When cristobalite-type BPO4 (pressure: 8 GPa) is calculated with r2SCAN, the single-crystal elastic constant C33 is 226.1 GPa, the single-crystal elastic constant C44 is 93.79 GPa, the isotropic Poisson ratio (VRH) is 0.192, the longitudinal wave speed c_L in a polycrystal is 7.842 km/s, the v_t (polycrystal) is 4.842 km/s and the θ_D from elastic constants is 753.2 K. We ran HSE06 on EuInAlGe2 (space group P3m1) and found that its single-crystal elastic constant C33 is 80.98 GPa, its single-crystal elastic constant C44 is 27.22 GPa, its largest atomic spin magnetic moment is 6.963 Bohr magnetons, its isotropic Poisson ratio (VRH) is 0.244, its longitudinal wave speed c_L in a polycrystal is 4.019 km/s and its v_t (polycrystal) is 2.338 km/s. When LuHfZr2N (space group P4/mmm) is calculated with PBEsol, the single-crystal elastic constant C33 is 222.7 GPa, the single-crystal elastic constant C44 is 81.52 GPa, the direction-averaged Drude plasma frequency is 4.015 eV, the ħω_p,ab is 4.137 eV, the c-axis Drude plasma frequency is 3.758 eV and the mean ρ_0 × λ over crystal directions is 11.54 10⁻¹⁶ Ω m². We ran PBEsol on Ti3Rh3Ni2B (space group P-62m) and found that its single-crystal elastic constant C33 is 387.6 GPa, its single-crystal elastic constant C44 is 100.3 GPa, its highest Γ-point phonon frequency of the simulation cell is 560.8 cm⁻¹, its isotropic Poisson ratio (VRH) is 0.294, its longitudinal wave speed c_L in a polycrystal is 6.620 km/s and its v_t (polycrystal) is 3.578 km/s. We ran PBEsol on K2MgCdAs2 (space group P-4m2) and found that its single-crystal elastic constant C33 is 42.51 GPa, its single-crystal elastic constant C44 is 13.97 GPa, its isotropic Poisson ratio (VRH) is 0.236, its longitudinal wave speed c_L in a polycrystal is 3.760 km/s, its v_t (polycrystal) is 2.210 km/s and its θ_D from elastic constants is 244.6 K. We ran PBEsol on CaInSiH (space group P3m1) and found that its single-crystal elastic constant C33 is 56.48 GPa, its single-crystal elastic constant C44 is 31.16 GPa, its isotropic Poisson ratio (VRH) is 0.225, its longitudinal wave speed c_L in a polycrystal is 4.849 km/s, its v_t (polycrystal) is 2.887 km/s and its θ_D from elastic constants is 355.9 K. We ran r2SCAN on CaMgTl2Br6 (space group R-3) and found that its single-crystal elastic constant C33 is 30.72 GPa, its single-crystal elastic constant C44 is 5.68 GPa, its highest Γ-point phonon frequency of the simulation cell is 226.2 cm⁻¹, its isotropic Poisson ratio (VRH) is 0.397, its longitudinal wave speed c_L in a polycrystal is 2.525 km/s and its v_t (polycrystal) is 1.043 km/s. When ScPd2Zn3 (space group P6/mmm) is calculated with PBEsol, the single-crystal elastic constant C33 is 245.4 GPa, the single-crystal elastic constant C44 is 45.65 GPa, the direction-averaged Drude plasma frequency is 5.971 eV, the ħω_p,ab is 5.293 eV, the c-axis Drude plasma frequency is 7.136 eV and the mean ρ_0 × λ over crystal directions is 9.416 10⁻¹⁶ Ω m². When Sr2PdAgN (space group P4/mmm) is calculated with PBEsol, the single-crystal elastic constant C33 is 195.2 GPa, the single-crystal elastic constant C44 is 26.15 GPa, the ħω_p,ab is 2.544 eV, the c-axis Drude plasma frequency is 4.242 eV, the mean ρ_0 × λ over crystal directions is 24.77 10⁻¹⁶ Ω m² and the ρλ figure of merit for basal-plane transport is 40.82 10⁻¹⁶ Ω m². We ran PBEsol on Hf2ZrAl6 (space group P6/mmm) and found that its single-crystal elastic constant C33 is 199.6 GPa, its single-crystal elastic constant C44 is 87.10 GPa, its isotropic Poisson ratio (VRH) is 0.240, its longitudinal wave speed c_L in a polycrystal is 5.727 km/s, its v_t (polycrystal) is 3.348 km/s and its θ_D from elastic constants is 426.5 K. When SrMo2Si2C (space group P4/mmm) is calculated with PBEsol, the single-crystal elastic constant C33 is 233.2 GPa, the single-crystal elastic constant C44 is 89.05 GPa, the isotropic Poisson ratio (VRH) is 0.226, the longitudinal wave speed c_L in a polycrystal is 7.034 km/s, the v_t (polycrystal) is 4.184 km/s and the θ_D from elastic constants is 545.4 K. We ran PBEsol on Sc2ZnAl3 (space group R-3m) and found that its single-crystal elastic constant C33 is 190.7 GPa, its single-crystal elastic constant C44 is 66.81 GPa, its direction-averaged Drude plasma frequency is 4.266 eV, its c-axis Drude plasma frequency is 4.488 eV, its mean ρ_0 × λ over crystal directions is 11.83 10⁻¹⁶ Ω m² and its ρλ figure of merit for basal-plane transport is 13.07 10⁻¹⁶ Ω m². When Ta2NbMo3 (space group R-3m) is calculated with PBEsol, the single-crystal elastic constant C33 is 336.2 GPa, the single-crystal elastic constant C44 is 65.31 GPa, the direction-averaged Drude plasma frequency is 4.239 eV, the ħω_p,ab is 4.382 eV, the c-axis Drude plasma frequency is 3.938 eV and the mean ρ_0 × λ over crystal directions is 12.40 10⁻¹⁶ Ω m². We ran PBEsol on BaHfAs2O8 (space group P-3) and found that its single-crystal elastic constant C33 is 72.86 GPa, its single-crystal elastic constant C44 is 36.43 GPa, its isotropic Poisson ratio (VRH) is 0.170, its longitudinal wave speed c_L in a polycrystal is 3.654 km/s, its v_t (polycrystal) is 2.305 km/s and its θ_D from elastic constants is 303.2 K. When TiMoVCrC2 (space group P4mm) is calculated with PBEsol, the single-crystal elastic constant C33 is 487.5 GPa, the single-crystal elastic constant C44 is 134.1 GPa, the isotropic Poisson ratio (VRH) is 0.246, the longitudinal wave speed c_L in a polycrystal is 8.380 km/s, the v_t (polycrystal) is 4.862 km/s and the θ_D from elastic constants is 724.2 K. We ran PBEsol on Sc3MoSn2N2 (space group P3m1) and found that its single-crystal elastic constant C33 is 250.4 GPa, its single-crystal elastic constant C44 is 83.26 GPa, its isotropic Poisson ratio (VRH) is 0.245, its longitudinal wave speed c_L in a polycrystal is 6.070 km/s, its v_t (polycrystal) is 3.529 km/s and its θ_D from elastic constants is 464.5 K.